Task: estimate the PBEsol result for the (11-20) surface of As2K3Na2Rb in P3m1, No. 156 (13.3 Å slab).
Answer: electron affinity 2.74 eV

Task: estimate the HISS result for the (100) surface of Ag2SrTe2 in I4/mmm, No. 139 (4.2 Å slab).
Answer: electron affinity 3.12 eV

Q: What does r²SCAN give for the (100) surface of KLaNaNbO5 in P4/nmm, No. 129 (8.6 Å slab)?
A: The electron affinity is 1.07 eV.

Q: What does optB88-vdW give for a two-dimensional structure of Sb2Te3 in P-3m1, No. 164 (2L)?
A: The electron affinity is 4.60 eV.